Calculations on a Li_i center in monoclinic hafnium oxide with HSE06 (remark: a lower state may be missing; the carriers may be the host's own; the host's gap may be too narrow; this method missed its lab check) yield a (+1/0) charge transition level above the VBM of 5.43 eV and a (+1/0) charge transition level below the CBM of 0.25 eV.

Calculations on N_S + N_S (top–bottom nearest neighbors) in WS2 (2H, free-standing monolayer) with rev-vdW-DF2 (remark: such values missed their lab check) yield a (0/-1) charge transition level above the VBM of 1.06 eV, a (0/-1) charge transition level below the CBM of 0.80 eV, a (0/-1) charge transition level relative to the vacuum level of -4.87 eV, a (-1/-2) charge transition level above the VBM of 1.77 eV, a (-1/-2) charge transition level below the CBM of 0.10 eV and a (-1/-2) charge transition level relative to the vacuum level of -4.16 eV.

Calculations on an interstitial Mg atom in low-density a-SiO2 (average of the lowest-energy sites of the cells) with r2SCAN+rVV10 on r2SCAN geometries (remark: not checked against measurements; the glass is a bond-switching model) yield a (+2/0) charge transition level above the VBM of 3.28 eV.

With HSE06, we obtain for N on O's site in amorphous In-Ga-Zn oxide (In:Ga:Zn = 3:2:1) (at an O site originally bonded to In at 2.08 Å, In at 2.13 Å, In at 2.27 Å) (remark: a learned potential made the glass; not checked against measurements, and a related check on crystals missed; one site in one model) a (+1/-1) charge transition level above the VBM of 1.64 eV.